Q: What does DFT-r2SCAN give for a neutral vacant Al site (Va_{Al}) (site 2 of 2) in ordered In0.6Al0.4P0.4As0.6 (Cm) (30 atoms per supercell) (remark: doubtful: the moment doesn't fit the electron count, so bands are partly filled on this k-mesh)?
A: The net spin magnetisation per cell is 1.67 μ_B and the largest local magnetic moment (spin contribution) is 0.260 μ_B.

Q: What does DFT-r2SCAN give for Pb substituting for Fe (site 2 of 2) in LaBiFe2O6 (R3) (1 in 6)?
A: The net spin magnetisation per cell is 4.003 μ_B and the largest local magnetic moment (spin contribution) is 3.973 μ_B.

Task: estimate the DFT-PBEsol result for a neutral vacant Sn site (Va_{Sn}) in ordered Sn0.75Si0.25O2 (R-3) (24 atoms per supercell) (remark: doubtful).
Answer: net spin magnetisation per cell 0.095 μ_B and largest local magnetic moment (spin contribution) 0.033 μ_B

Q: What does DFT-PBE give for a Si-on-Al substitution (Si_{Al}) in rock-salt AlN (site fraction 1/16) (remark: doubtful: the moment doesn't fit the electron count, so bands are partly filled on this k-mesh)?
A: The net spin magnetisation per cell is 0.594 μ_B and the largest local magnetic moment (spin contribution) is 0.157 μ_B.

Q: What does DFT-PBEsol give for Ge substituting for Bi in LaBiO3 (R3c) (1 in 6)?
A: The net spin magnetisation per cell is 1 μ_B and the largest local magnetic moment (spin contribution) is 0.293 μ_B.

Q: What does WC give for a neutral Ge vacancy (site 1 of 5) in Ge5Si7 (P3m1) (36-atom cell) (remark: doubtful: the moment doesn't fit the electron count, so bands are partly filled on this k-mesh)?
A: The net spin magnetisation per cell is 0.684 μ_B and the largest local magnetic moment (spin contribution) is 0.228 μ_B.

Task: estimate the TASK result for O substituting for F (1-fold site) in TlAlF4 (P4/mmm) (12.5% O).
Answer: net spin magnetisation per cell 1 μ_B and largest local magnetic moment (spin contribution) 0.510 μ_B

Q: What does DFT-r2SCAN give for Pb substituting for Ga in FeGa (Pm-3m) (1 in 16) (remark: doubtful)?
A: The net spin magnetisation per cell is 37.8 μ_B.

Task: estimate the DFT-PBEsol result for a Se-on-Cl substitution (Se_{Cl}) in ClTl (Cmcm) (site fraction 1/12).
Answer: net spin magnetisation per cell 0.946 μ_B and largest local magnetic moment (spin contribution) 0.317 μ_B

Q: What does r2SCAN+D3(BJ) give for a Se-on-N substitution (Se_{N}) (site 5 of 6) in Al2Ga3InN6 (P3m1) (site fraction 1/18) (remark: doubtful)?
A: The net spin magnetisation per cell is 0.118 μ_B and the largest local magnetic moment (spin contribution) is 0.005 μ_B.

Task: estimate the DFT (LDA) result for a neutral Cd vacancy in MgCdZnO3 (Imm2) (30-atom cell).
Answer: net spin magnetisation per cell 2 μ_B and largest local magnetic moment (spin contribution) 0.338 μ_B

Q: What does DFT-r2SCAN give for a Se-on-P substitution (Se_{P}) in half-Heusler LiMgP (F-43m) (site fraction 1/16) (remark: doubtful)?
A: The net spin magnetisation per cell is 0.107 μ_B and the largest local magnetic moment (spin contribution) is 0.001 μ_B.